First-principles data

When gaseous WO(N(CH3)2)(SiH3O)Cl2 is calculated with ωB97X-D3(BJ), the magnitude of the dipole moment is 4.27 D. When gaseous SiCl3(iPr-amd) (name: trichloro(N,N'-diisopropylacetamidinato)silane) is calculated with ωB97M-V without VV10//ωB97X-D3(BJ), the permanent electric dipole moment is 7.08 D. We ran ωB97M-V without VV10//ωB97X-D3(BJ) on gaseous Ni(OH)(dmamp) (name: (1-dimethylamino-2-methyl-2-propoxo)(hydroxo)nickel) and found that its permanent electric dipole moment is 2.73 D. When gaseous HfC17H35NO5, the monomer of Hf2(C8H14NO2)2(OiPr)6 (C8H14NO2 has SMILES COCCN=C(C)C=C(C)[O-]) (from the crystal with space group P-1, 1 formula unit per primitive cell, hypothetical packing copied from the Zr analogue) is calculated with rev-vdW-DF2, the dipole moment magnitude is 4.79 D and the harmonic wavenumber of the lowest-frequency vibrational mode is 17 cm-1. When gaseous Zr(C12H24N3)2Cl2 (C12H24N3 has SMILES CC(C)N=C([N-]C(C)C)N1CCCCC1) (from a hypothetical P-1 polymorph, 2 formula units per primitive cell, isotypic with the Ti analogue) is calculated with rev-vdW-DF2, the dipole moment magnitude is 7.63 D, the average Zr–Cl bond length is 2.425 Å and the average Zr–N bond length is 2.242 Å. We ran ωB97X-D3(BJ) on gaseous Ru(NH2)(OH)F4 (remark: spin-contaminated) and found that its magnitude of the dipole moment is 4.53 D. When gaseous Sn(CH3)3Br is calculated with ωB97X-D3(BJ), the magnitude of the dipole moment is 3.41 D. When gaseous Hg(SiMe3)2 (from the crystal with space group Ccce, 4 formula units per primitive cell) is calculated with rev-vdW-DF2, the dipole moment magnitude is 0.00 D, the harmonic wavenumber of the lowest-frequency vibrational mode is 5 cm-1 and the average Hg–Si bond length is 2.533 Å. When gaseous Hf(C11H20N3)(iPr-guan)(NMe2)2 (C11H20N3 has SMILES CC(C)(C)n1ccn(C(C)(C)C)c1=[N-]) (from the crystal with space group P212121, 4 formula units per primitive cell, hypothetical packing copied from the Ti analogue) is calculated with rev-vdW-DF2, the dipole moment magnitude is 4.78 D and the average Hf–N bond length is 2.136 Å. When gaseous Sn(C8H16NS2)2(C6H5)2 (C8H16NS2 has SMILES CCCCCCN(C)C(=S)[S-], C6H5 has SMILES [c-]1ccccc1) (from the C2/c structure with 6 formula units per primitive unit cell) is calculated with rev-vdW-DF2, the dipole moment magnitude is 2.59 D, the average Sn–S bond length is 2.563 Å and the average Sn–C bond length is 2.156 Å. We ran ωB97X-D3(BJ) on gaseous Re(OOH)F5 and found that its magnitude of the dipole moment is 3.94 D. We ran ωB97X-D3(BJ) on gaseous Ti(C2H5)2F2 and found that its magnitude of the dipole moment is 2.16 D. When gaseous WCl2F3 is calculated with ωB97X-D3(BJ), the magnitude of the dipole moment is 0.17 D. When gaseous Ir(SiHCl2)(CO)3 is calculated with ωB97X-D3(BJ), the magnitude of the dipole moment is 3.42 D. When gaseous TiBr3F is calculated with ωB97X-D3(BJ), the magnitude of the dipole moment is 0.37 D. When gaseous Sc(SiH3)(acac)2 (acac: acetylacetonate) is calculated with ωB97X-D3(BJ), the magnitude of the dipole moment is 5.45 D.